Simulation summary

BEEF-vdW on rev-vdW-DF2 geometries run on bare Al(111), ordered monolayer of the carboxylic acid C11H5F17O2 (R-COOH → RCOO* + ½ H2, R = 1H,1H,2H,2H-perfluorodecyl), 3.63 molecules per nm², 1 per cell (remark: not checked against measurements) finished: WF of the uncoated surface = 4.29 eV
r2SCAN+rVV10 with HSE06 band edges run on ordered GeSe0.25S0.75 [P-1, no. 2], carbon substituting for germanium (C_{Ge}), ordered alloy, host site 2i (neighbors: 2 × S, 1 × Se, ⟨d⟩ = 2.47 Å) (remark: a charge may not be stable) finished: 0–0 transition energy for electron capture starting from charge state +1 = 0.88 eV
ωB97M-V//ωB97X-D3(BJ) run on gas-phase proton-transfer reaction HfCl3F + HF → HfCl2F2 + HCl finished: Eckart tunneling correction factor for the highest transition state at 100 °C = 1, Eckart tunneling correction factor for the highest transition state at 200 °C = 1, Eckart tunneling correction factor for the highest transition state at 300 °C = 1, Eckart tunneling correction factor for the highest transition state at 400 °C = 1
PBEsol on HSE06 geometries run on monoclinic HfO2, magnesium-titanium pair (Mg_{Hf}–Ti_{Hf}), charge -1, spin 1/2, about C1 symmetry, nucleus: Ti with 7 O at 1.78 to 2.40 Å, part of the defect, 4.2 Å from the atom with the most spin (remark: transition-metal guests' couplings missed their lab check; this charge is never the stable one) finished: A_iso(⁴⁷Ti) = 0.01 MHz, ⁴⁷Ti anisotropic hyperfine coupling b (A∥ = a + 2b) = -0.03 MHz
LAK on r2SCAN geometries run on amorphous phase of In-Ga-Zn-O with 1:1:4 cation stoichiometry, O atom (bonded to 1 In and 3 Zn; 3.97 Å from the defect) at interstitial H (charge -1; as a hydroxyl; nearest metals Zn at 2.5 Å, Zn at 2.5 Å, Zn at 2.5 Å, Zn at 2.8 Å and Ga at 3.2 Å) (remark: such values missed their lab check; a learned potential made the glass; it may ionize in a larger cell; metals trap two of the electrons, and in HSE06 such forms are almost never as stable as charge +1) finished: ¹⁷O C_Q = -2.26 MHz
PBEsol ΔSCF on r2SCAN geometries run on monoclinic Ga2O3, lithium-lithium pair (Li_{Ga}–Li_{Ga}), charge 0, on the Ga site with 4 O at 1.84 to 1.87 Å, atom: Li with 4 O at 1.85 to 2.05 Å, part of the defect (remark: such values missed their lab check, which had only other elements) finished: Li 1s core-level shift with respect to Li_Ga in the -2 charge state = 1.24 eV
HSE06 run on Al2O3 on Al0.25Ga0.75N(0001), Ga atom (bonded to 3 N at 1.90 to 1.92 Å and 1 F at 1.98 Å; bonded to the added F; 1.2 Å into the Al0.25Ga0.75N from the interface at the Ga face (0001) of Al0.25Ga0.75N) at an O vacancy with added F (charge +1; 0.8 Å into the amorphous Al2O3 from the interface at the Ga face (0001) of Al0.25Ga0.75N) in a stack (remark: one small model of the interface; the glass has partly ordered) finished: ground-state IAO charge of Ga = 0.97 e
r2SCAN+rVV10 run on unpassivated MgO(100) surface, reaction NH3 → NH2* + H* (dissociative adsorption), 1.41 nm² slab cell (remark: this method missed its lab check on barriers; the products lie above the transition state; the saddle covers only part of the step; the saddle may be that of another motion) finished: reaction barrier referenced to the starting point of the path = 0.02 eV, ΔE‡ measured from the infinitely separated reactants = -0.30 eV
dielectric-dependent r2SCAN hybrid on r2SCAN geometries run on SiC [F-43m, no. 216], Fe_Si at the Si core of the 90° Shockley partial dislocation, Burgers vector 1/6⟨112⟩, line along ⟨110⟩, glide plane (111), core structure: glide set, with the double-period reconstruction, one defect per 12.3 Å of line (remark: the same calculation in r2SCAN missed its lab check in Si) finished: binding energy to the dislocation (positive = attractive) for a mid-gap Fermi level, charge state 0 at the core and -1 in the bulk = 1.82 eV
r²SCAN run on near-interface Al_Ga in an a-Al2O3/a-InGa3Zn2O8 stack, a-InGa3Zn2O8 side, 2.1 Å from interface 1, site with 4 O nearest neighbors (remark: one site in one model; shallow levels aren't counted) finished: stable charge state across the a-InGa3Zn2O8 band gap = 0.00 e
r2SCAN+rVV10 run on bare β-Si3N4(0001), N atom (in C8H19N2Si; bonded to C and Si, and to Si of the surface; N-C 1.53 Å, N-Si 1.84 Å, N-surface Si 1.77 Å) of reacted SiH2(NHtBu)2 (split into C8H19N2Si (on N and Si), H (on Si) and 2 × H (on N)), coverage 0.67 per nm² (remark: the surface is metastable, as it has a lower form; other products may be lower) finished: vertical offset Δz from the highest non-H atom of the pre-adsorption surface = 1.2 Å
GGA-PBEsol run on perovskite BaZrO3 with 2 substitutional Nb_Zr and 1 V_Ba in 8 formula units, lowest-energy arrangement found, stress-free, space group R-3m, pseudocubic axes with a ≤ b ≤ c, single domain at 0 K, clamped strain (remark: not checked against measurements) finished: effective dielectric constant along the c axis over a ±1 MV/cm field range = 88.4, electric-field-induced polarisation in the c direction at 1 MV/cm = 7.74 μC cm⁻², ESD at 1 MV/cm along c = 3.64 J/cm³
B3LYP-D4/C-PCM run on the intermediate in the aqueous cleavage of the Si-C bond of Si(OH)2-CH2 in the ring Si(OH)2CH2(SiH2CH2)2 (a cluster model of SiC or SiCO) by HF, 3 further explicit waters, etchant at 1 mol/L, associative path; at this point: adduct finished: distance between the central Si and the leaving C = 1.890 Å, new-bond length d(Si–F) = 1.793 Å, angle θ between the newly formed bond and the bond to the leaving group (LG) = 91 °
rev-vdW-DF2 run on α-cristobalite SiO2(101) with 4.9 single silanols per nm², band of the Si-O stretch of OH bonded to Si (mixed with the bend of OH bonded to Si; motion of the slab's own bonds; 8 modes per cell) at the reacting site before the step O-H* + SiPh(OMe)3 → O-SiPh(OMe)2* + MeOH, 1.6 nm² cell (remark: such values missed their lab check in r2SCAN+rVV10) finished: intensity-weighted average harmonic wavenumber = 898 cm^-1
LAK on r2SCAN+rVV10 geometries run on 2H-MoS2 (P63/mmc) with Ta on 3.12% of the Mo sites (5.8×10²⁰ cm⁻³), bulk layered crystal, periodic array of neutral dopants, at the undoped r2SCAN+rVV10 lattice, no spin-orbit coupling (remark: not checked against measurements) finished: free-hole density normalized to the dopant density (p/N_dop) = 1
RPBE//r2SCAN+rVV10 run on originally adsorbate-free NiSi(010) (space group setting Pnma, shortest cell edge b) after an uptake of 14.2 O atoms/nm², reaction O(g) → O(surface), lateral cell area of 1.13 nm² (remark: not checked against measurements; a rebuilt layer, which a real surface needn't reach; the starting surface has a lower form) finished: coverage-averaged reaction energy, 0 → this coverage = -6.37 eV
r²SCAN run on N vacancy decorated with 2 H atoms in the interfacial region of Al2O3 on GaN(0001), distance from interface 2 0.9 Å, within GaN, (000-1) N-face in contact with Al2O3 (remark: one site in one model; includes a wider rearrangement of the stack; the defect moves or rebonds away from this site; an unsure charge correction; the passivant doesn't stay bonded at the defect; not checked against measurements) finished: binding energy vs. 2 free H atoms (bound if > 0), Fermi energy at the valence-band maximum of GaN = 5.88 eV
B3LYP-D4/C-PCM run on the fourth transition state in the aqueous cleavage of the Si-N bond of SiF3-NHSi(NH2)3 (a cluster model of silicon nitride) by HF with H3O⁺, 3 further explicit waters, etchant at 1 mol/L, its parts already together, associative path; at this point: H transfer finished: distance between the central Si and the leaving N = 2.025 Å, magnitude of the imaginary vibrational frequency = 375 cm^-1
HSE06 run on HfZrO4 [P-1], Cu on Zr's site, an ordered alloy (remark: this charge state isn't settled) finished: nearest-neighbour distance d_NN of Cu (neighbour: O), charge +3 = 1.77 Å, Cu displacement from the ideal lattice site, charge state +3 = 0.92 Å
CCSD(T)//ωB97X-D3(BJ) run on gaseous Ti(NH2)3(NMe2), name: triamido(dimethylamido)titanium (remark: not checked against measurements) finished: vertical IP = 8.26 eV, IE_ad = 7.29 eV, EA_ad = 0.13 eV, vertical electron detachment energy of the anion = 0.69 eV
HSE06 run on monoclinic (P21/c) HfO2 with Ho on 18.8% of the cation sites and compensating vacancies on 4.69% of the O sites, stress-free, one quasi-random Hf26Ho6O61 cell (remark: not checked against measurements) finished: short lattice constant of the pseudocubic cell = 5.199 Å, intermediate axis length of the pseudocubic unit cell = 5.208 Å, long-axis lattice parameter of the pseudocubic cell = 5.340 Å
GGA-PBEsol run on clean Mo(110), band of the antisymmetric Mo-C stretch of CH2 bonded to three Mo (one mode per cell) at the reacting site after the step Me* → CH2* + H* (earlier: Me is adsorbed alone), lateral cell size 1.1 nm² (remark: the product may have lower forms) finished: average bond length for the stretching mode = 2.180 Å
r2SCAN + transition-state theory run on hydrogen interstitial defect in amorphous In-Ga-Sn oxide of metal composition In:Ga:Sn = 4:1:1, mean of the samples (remark: a learned potential made the glass; the activation energy is too high, to judge by measurements on In-Ga-Zn oxides) finished: effective activation energy of defect diffusion, charge state +1, 100 to 400 °C = 1.29 eV
HSE06 ΔSCF on r2SCAN geometries run on wurtzite AlN, gallium-magnesium pair (Ga_{Al}–Mg_{Al}), charge -1, atom: N with 2 Al at 1.83 Å, 1 Ga at 1.91 Å and 1 Mg at 2.01 Å, 1.9 Å from the defect (remark: such values missed their lab check) finished: N 1s core-level shift relative to the perfect crystal = -1.10 eV